α-cristobalite SiO2 in P41212 by r2SCAN (remark: doubtful: it includes the strain energy of another functional's geometry) -> energy relative to the P3221 structure 6.33 meV/atom
beta-quartz germanium oxide in P6$_{2}$22, #180 by rigid-ion Morse (force field) -> energy relative to the P3221 structure 0.40 meV/atom
B1 mercuric telluride by PET-OMat-S (machine-learned potential) -> energy relative to the P3221 structure 117.2 meV/atom
trigonal elemental selenium in P3$_{1}$21, #152 by PET-MAD-S 1.6 (machine-learned potential) (remark: doubtful: it includes the strain energy of another functional's geometry) -> energy relative to the P3221 structure -0.28 meV/atom
SnO2 in P3121 by PBE+D3 (remark: doubtful: it includes the strain energy of another functional's geometry) -> energy relative to the P3221 structure 0.02 meV/atom
AlBiO4 in I-4 by PBEsol -> energy relative to the P3221 structure 21.16 meV/atom
AlPO4 in P21 by PBE+D3(BJ) (remark: doubtful: it includes the strain energy of another functional's geometry) -> energy relative to the P3221 structure 23.34 meV/atom
Te (tellurium) in C2/m, #12 by PBE (remark: doubtful: it includes the strain energy of another functional's geometry) -> energy relative to the P3221 structure 36.70 meV/atom
β-mercuric sulfide by r2SCAN+D4 (remark: doubtful: it includes the strain energy of another functional's geometry) -> energy relative to the P3221 structure 29.79 meV/atom
S (sulphur) in P3$_{1}$21, #152 by PBE+D3(BJ) -> energy relative to the P3221 structure 0.00 meV/atom